DFT results

When Ni<sub>4</sub>Pt<sub>5</sub> (space group P1) is calculated with r2SCAN, the elastic tensor component C<sub>44</sub> is 94.2 GPa, the elastic tensor component C<sub>55</sub> is 73.2 GPa, the elastic tensor component C<sub>66</sub> is 80.4 GPa, the elastic tensor component C<sub>14</sub> is -7.3 GPa, the elastic tensor component C<sub>15</sub> is 4.7 GPa and the elastic tensor component C<sub>16</sub> is 25.9 GPa.